First-principles data

GaAl₃S₂Se₄ (#8) / PBEsol+D3(BJ) (remark: doubtful: it includes the strain energy of another functional's geometry) / mixing energy relative to Ga₂SSe₂ and Al₂SSe₂ in the I41md structure 1.945 meV per atom